Crystal	Symmetry	Case	Functional	Calculated maximum bandgap in the neighbourhood of the Fermi energy [eV]	Calculated gap between the highest occupied and lowest unoccupied levels [eV]
SnPt3S4Se4	P3m1	neutral S-on-Pt antisite (site 2 of 3), 48-atom cell	HSE06+D3(BJ)	0.504	0.504